Al2InPo4Tl (space group P4/nbm) was studied in AM05 (remark: doubtful: it includes the strain energy of another functional's geometry), where its total-energy difference E − E(ordered I422) equals 0.230 meV per atom.